Crystal  Space group  Functional  p-type pinning energy relative to the VBM [eV]  n-type Fermi-level limit below E_C [eV]
anti-Ruddlesden-Popper Ca4OP2  -  the study of doping limits (r²SCAN+rVV10, against HSE06's band edges)  -0.10  -0.42
As4K4PdPt  C2/m  the study of doping limits (r²SCAN+rVV10, against HSE06's band edges)  -0.84  -0.19